The neutral point defect V_Si (next to 2 Ge and 2 Si) in ordered Ge0.375Si0.625 in No. 115 (32-atom cell) was studied in r2SCAN, where its average displacement of first-nearest-neighbor atoms away from the defect site equals -0.077 Å and its greatest distance moved by any host atom equals 0.158 Å. Within r2SCAN, the neutral point defect V_Ge (site 2 of 2) in Hf2Ge in No. 189 (27-atom cell) is found to have an average displacement of first-nearest-neighbor atoms away from the defect site of 0.008 Å and a greatest distance moved by any host atom of 0.175 Å. Within HSE06, the neutral point defect K_Ag in K2AgVS4 in No. 15 (32-atom cell) is found to have an average displacement of first-nearest-neighbor atoms away from the defect site of 0.039 Å and a greatest distance moved by any host atom of 0.675 Å. Within r2SCAN, the neutral point defect V_Mg (site 2 of 3) in Mg5Ag5Zn2 in No. 12 (36-atom cell) is found to have an average displacement of first-nearest-neighbor atoms away from the defect site of -0.094 Å and a greatest distance moved by any host atom of 0.496 Å. The neutral point defect V_S in Zr2AgS4 in No. 141 (28-atom cell) was studied in r2SCAN, where its average displacement of first-nearest-neighbor atoms away from the defect site equals -0.412 Å and its greatest distance moved by any host atom equals 1.865 Å. Within HSE06, the neutral point defect V_Ca in CaTa2O6 in No. 12 (36-atom cell) is found to have an average displacement of first-nearest-neighbor atoms away from the defect site of 0.227 Å and a greatest distance moved by any host atom of 0.311 Å. A neutral Ni vacancy in LiScNiSi in F-43m (32-atom cell) was studied in r2SCAN, where its average displacement of first-nearest-neighbor atoms away from the defect site equals -0.049 Å and its greatest distance moved by any host atom equals 0.149 Å. Within r2SCAN, the neutral point defect Au_Zn in PdAu2Zn2 in No. 166 (35-atom cell) is found to have an average displacement of first-nearest-neighbor atoms away from the defect site of 0.027 Å and a greatest distance moved by any host atom of 0.264 Å. Within r2SCAN, the neutral point defect V_In in AuAg5In2 in No. 55 (32-atom cell) is found to have an average displacement of first-nearest-neighbor atoms away from the defect site of -0.060 Å and a greatest distance moved by any host atom of 0.115 Å. A neutral S-on-Se antisite (site 4 of 5) in Be2Zn4SSe5 in P3m1 (48-atom cell) was studied in HSE06, where its average displacement of first-nearest-neighbor atoms away from the defect site equals -0.082 Å and its greatest distance moved by any host atom equals 0.103 Å. The neutral point defect V_Ir in WMoRuIr in No. 47 (32-atom cell) was studied in r2SCAN, where its average displacement of first-nearest-neighbor atoms away from the defect site equals -0.021 Å and its greatest distance moved by any host atom equals 0.041 Å. Within r2SCAN, the neutral point defect V_Bi in Ca2BiAs in No. 123 (32-atom cell) is found to have an average displacement of first-nearest-neighbor atoms away from the defect site of 0.022 Å and a greatest distance moved by any host atom of 0.226 Å. Within r2SCAN, the neutral point defect V_W in huebnerite MnWO4 (24-atom cell) is found to have an average displacement of first-nearest-neighbor atoms away from the defect site of 0.297 Å and a greatest distance moved by any host atom of 0.391 Å. The neutral point defect V_C (site 2 of 6) in TiSi2C3 in No. 8 (48-atom cell) was studied in HSE06, where its average displacement of first-nearest-neighbor atoms away from the defect site equals -0.053 Å and its greatest distance moved by any host atom equals 0.400 Å. A neutral Ge vacancy (next to 3 Hf and 6 Pt) in HfPtGe in P31m (27-atom cell) was studied in r2SCAN, where its average displacement of first-nearest-neighbor atoms away from the defect site equals -0.155 Å and its greatest distance moved by any host atom equals 0.387 Å. Within r2SCAN, the neutral point defect V_Pd (site 4 of 4) in MgHf2Pd9 in No. 123 (24-atom cell) is found to have an average displacement of first-nearest-neighbor atoms away from the defect site of -0.025 Å and a greatest distance moved by any host atom of 0.079 Å.